First-principles data

Compound & Symmetry & System & Functional & Remark & Result \\
\hline
Sr2MgAu & P4/mmm & (110) surface, 13.4 Å film & r2SCAN & doubtful & average DOS within approximately ±0.2 eV of the Fermi level 0.904 states/eV per atom \\
TiTaZnC & - & (11-20) film, roughly 9 angstroms thick, using the ordered phase's crystallographic axes, outermost titanium atoms replaced by hafnium & BLYP & - & calculated bandgap energy 0.0 eV \\